DFT results

Q: What does rVV10 give for monoclinic PtSSe in P2/m, monoclinic?
A: The V/N is 20.6 A^3/atom.

Task: estimate the r2SCAN result for Y2InBiO7 in Ama2.
Answer: V/N 13.5 A^3/atom

Q: What does PET-OMAD-S (machine-learned potential) give for rhombohedral NaRhSSe in R3m, rhombohedral?
A: The V/N is 18.8 A^3/atom.

Task: estimate the r2SCAN result for Ba2AgP in R-3m.
Answer: V/N 38.6 A^3/atom